Calculated properties

pristine Cu(111), bis(cyclopentadienyl)dimethylhafnium adsorbed on a full inhibitor layer of acetic acid (bound by AcOH → C2H3O2* + ½ H2; 6.7 per nm²), less one molecule per cell,, 1.48 nm² supercell; rev-vdW-DF2//r2SCAN+rVV10 (remark: not checked against measurements); adsorption energy for molecular (undissociated) adsorption, negative if favorable: -0.47 eV
amorphous HfO2 with 6.7 OH per nm², reaction O-H* + HfCp(OMe)3 → O-Hf(C5H5)(OMe)2* + MeOH (HfCp(OMe)3 = (cyclopentadienyl)trimethoxohafnium) at a full inhibitor layer of butanethiol (bound by BuSH + OH* → C4H9S* + H2O; 3.3 per nm²), 1.19 nm² cell; optB88-vdW//r2SCAN+rVV10 (remark: not checked against measurements; a surface atom is drawn up, over an unknown barrier; an unconfirmed saddle; one patch of a glass that a learned potential made); E_TS relative to the separated reactants: 0.04 eV; activation energy E_a referenced to the adsorbed state: 1.00 eV; inhibitor-induced shift in transition-state energy (inhibited minus uninhibited surface, each at its best site): 1.90 eV
TiN(111), with a full layer of O in the places of the next N, and H on one O in three, reaction O-H* + Hf(OiPr)4 → O-Hf(OiPr)3* + iPrOH (Hf(OiPr)4 = tetraisopropoxohafnium), 1.62 nm² cell, gas at 10 Pa; transition-state theory on optB88-vdW//r2SCAN+rVV10 (remark: r2SCAN+rVV10 missed its lab check on sticking probabilities; a lower path may exist); Arrhenius activation energy of the reaction from the adsorbed state at 250 °C: 0.10 eV; log10 of the rate constant from the adsorbed state in s⁻¹ at 250 °C: 11.5; log10 of the reaction probability per surface collision at 250 °C: 0.0
amorphous SiO2 with 4.1 OH/nm², reaction O-H* + MoO2Cl2 → O-MoO2Cl* + HCl at a full inhibitor layer of phenol (bound by phenol + OH* → C6H5O* + H2O; 4.1 per nm²), less one molecule per cell,, 1.45 nm² surface unit cell, gas-phase pressure of 10 Pa; transition-state theory on rev-vdW-DF2//r2SCAN+rVV10 (remark: not checked against measurements; one patch of a glass that a learned potential made; the slab has a lower form; with estimated vibrations); log10 of the net rate per site in s⁻¹ at 250 °C, ignoring competing reactions: -11.5; log10 of the net rate per site in s⁻¹ at 400 °C, ignoring competing reactions: -9.1; log10 of the net rate per site in s⁻¹ at 550 °C, ignoring competing reactions: -7.6
pristine Ru(0001), inhibitor layer of butylsilane (bound by SiH3(nBu) → SiC4H10* + H2), 1.57 nm² supercell, coverage of 0.6 molecules/nm²; r2SCAN+rVV10; mean Bader (QTAIM) charge of a molecule's largest adsorbed fragment: 0.50 e
pristine W(110), reaction HfCp2Cl2 → C10H9Cl2Hf* + H* (by C-H scission; HfCp2Cl2 = dichlorobis(cyclopentadienyl)hafnium) at a full inhibitor layer of butanethiol (bound by BuSH → C4H9S* + ½ H2; 6.1 per nm²), 1.48 nm² surface unit cell, gas-phase pressure of 10 Pa; transition-state theory on r2SCAN+rVV10 (remark: not checked against measurements; from a constrained structure, not a true saddle; the inhibitors move aside, over an unknown barrier; with estimated vibrations); log10 of the pre-exponential factor for the reaction from the adsorbed state in s⁻¹ at 250 °C: 12.0; log10 of the rate constant from the adsorbed state in s⁻¹ at 250 °C: -51.9